Computed values

With HSE06 ΔSCF on r²SCAN geometries, we obtain for a Zn atom (with a share of the trapped electrons; neighbours O at 1.91 and 1.97 Å; nearest metal Ga at 2.41 Å; 2.61 Å from the defect) at interstitial H (charge -1; as a hydroxyl; nearest metals Zn at 2.4 Å, Ga at 2.5 Å, Ga at 2.6 Å, Zn at 2.6 Å and Ga at 2.9 Å) in amorphous Ga-Zn mixed oxide with a molar Ga-to-Zn ratio of 1:1 (remark: not checked against measurements; a learned potential made the glass; metals trap two of the electrons; without the cell's charged background, about 0.2 eV higher per unit of positive charge) a core-level Zn 2p binding-energy shift (relative to its element's mean in the defect-free film) of 0.02 eV.
Calculations on the nearest metal to an H on metal at an O vacancy holding two H (charge 0) in low-density a-InGaZnO4 (ρ = 5.24 g/cm³) with HSE06 ΔSCF on r²SCAN geometries (remark: not checked against measurements; a learned potential made the glass; most sites include a lasting rearrangement of the glass) yield a core-level Zn 2p binding-energy shift (relative to its element's mean in the defect-free film, mean over 6 sites where that is Zn) of 0.01 eV, a core-level Zn 2p binding-energy shift (relative to its element's mean in the defect-free film, lowest of 6 sites where that is Zn) of -0.38 eV, a core-level Zn 2p binding-energy shift (relative to its element's mean in the defect-free film, highest of 6 sites where that is Zn) of 0.65 eV and a scatter (1σ) of the core-level Zn 2p binding-energy shift (over 6 sites where that is Zn) of 0.35 eV.
With LAK ΔSCF on r²SCAN geometries, we obtain for a Zn atom (neighbours O at 1.97, 1.99, 2.00 and 2.00 Å; nearest metal Zn at 2.75 Å) in amorphous In-Zn mixed oxide with a molar In-to-Zn ratio of 1:3 (defect-free, quenched sample 6) (remark: not checked against measurements; a learned potential made the glass) a core-level Zn 2p binding-energy shift (relative to its element's mean in the defect-free film) of -0.28 eV.
With HSE06 ΔSCF on r²SCAN geometries, we obtain for a Zn atom (neighbours O at 1.93, 1.99 and 2.02 Å; H at 1.68 Å; nearest metal In at 3.09 Å; 1.68 Å from the defect) at an O vacancy holding one H (charge -1; as H on metal; the missing O was bonded to 2 In and 2 Zn; nearest metals Zn at 1.9 Å, In at 2.1 Å, Zn at 2.7 Å, In at 3.0 Å and Ga at 3.2 Å) in a-In–Ga–Zn–O with cation ratio In:Ga:Zn = 1:1:2 (remark: not checked against measurements; a learned potential made the glass; metals trap two of the electrons, and in HSE06 such forms are almost never as stable as charge +1; without the cell's charged background, about 0.2 eV higher per unit of positive charge) a core-level Zn 2p binding-energy shift (relative to its element's mean in the defect-free film) of 0.56 eV.
Calculations on an added Zn atom (bonded to 4 O at 1.92 to 2.11 Å; 2.1 Å into the amorphous Al2O3 from the interface) at Zn on Al's site (charge -1; 2.1 Å into the amorphous Al2O3 from the interface) in a stack of amorphous Al2O3 on amorphous InGaZn4O7 with HSE06 ΔSCF (remark: atoms' shifts narrowly missed their lab check; one small model of the interface; includes this model's interface dipole) yield a core-level Zn 2p binding-energy shift (relative to the mean line inside the amorphous InGaZn4O7 without the defect) of -0.32 eV.
With r²SCAN ΔSCF, we obtain for a Zn atom (neighbours O at 1.85, 1.86 and 2.01 Å; nearest metal Zn at 2.86 Å; 2.15 Å from the defect) at an O vacancy (charge +2; the missing O was bonded to 1 In and 3 Zn; nearest metals Zn at 1.8 Å, Zn at 2.0 Å, Zn at 2.2 Å, In at 2.4 Å and Ga at 3.5 Å) in a-In–Ga–Zn–O with cation ratio In:Ga:Zn = 1:1:4 (remark: not checked against measurements; a learned potential made the glass; without the cell's charged background, about 0.2 eV higher per unit of positive charge) a core-level Zn 2p binding-energy shift (relative to its element's mean in the defect-free film) of 0.65 eV.
Calculations on a Zn atom (neighbours O at 1.85, 1.85 and 1.95 Å; nearest metal Zn at 2.96 Å; 2.29 Å from the defect) at an O vacancy (charge +2; the missing O was bonded to 2 Ga and 1 Zn; nearest metals Ga at 2.3 Å, Zn at 2.3 Å, Ga at 2.4 Å, Ga at 3.1 Å and Ga at 3.4 Å) in amorphous Ga-Zn mixed oxide with a molar Ga-to-Zn ratio of 2:1 with LAK ΔSCF on r²SCAN geometries (remark: not checked against measurements; a learned potential made the glass; without the cell's charged background, about 0.2 eV higher per unit of positive charge) yield a core-level Zn 2p binding-energy shift (relative to its element's mean in the defect-free film) of 0.23 eV.